lutetium iodide (R-3) by derived from a calculation of effective masses (r²SCAN on HSE06+D3's structure, without spin-orbit coupling) -> ratio of the heavier carrier's mean mass to the lighter one's in r2SCAN 1.30
K2LuScS4 (R-3m) by derived from a calculation of effective masses (r²SCAN on HSE06's structure, without spin-orbit coupling) -> ratio of the heavier carrier's mean mass to the lighter one's in r2SCAN 1.19